Simulation summary

Calculations on F on O's site next to Sr on Hf's site in monoclinic HfO2 (P21/c) (charge -1, on the O site with 3 Hf at 2.04 to 2.14 Å) with r²SCAN yield a Bader charge of O (one atom 3.6 Å from the defect's centre, the higher in value of 2 sorts there) of -1.30 e and a Bader charge of O (one atom 4.6 Å from the defect's centre) of -1.35 e.

With r²SCAN, we obtain for F replacing O adjacent to Ga replacing Zr in monoclinic ZrO2 (charge -2, on the O site with 3 Zr at 2.05 to 2.16 Å) a Bader charge of O (one atom 2.3 Å from the defect's centre) of -1.29 e, a Bader charge of O (one atom 2.4 Å from the defect's centre) of -1.28 e, a Bader charge of O (one atom 2.5 Å from the defect's centre) of -1.32 e, a Bader charge of Zr (one atom 2.8 Å from the defect's centre) of 2.67 e, a Bader charge of O (one atom 2.9 Å from the defect's centre) of -1.33 e and a Bader charge of O (one atom 3.0 Å from the defect's centre) of -1.32 e.

Calculations on a surface O atom (bonded to H and Al, and to Si of the adsorbate; donating an H bond to O; 0.1 Å below the adsorbate-free surface's top heavy atom) beside reacted SiMe3Cl (split into C3H9Si (on O) and Cl (on Al)) on hydroxylated α-Al2O3(0001) surface with 5.1 terminal and 5.1 bridging OH groups per nm² (coverage 0.73 per nm²) with r²SCAN on r²SCAN+rVV10 geometries (remark: other products may be lower) yield a Bader charge of O (ground state) of -1.53 e and a Bader charge of O (with the core hole, counting its charge) of -0.94 e.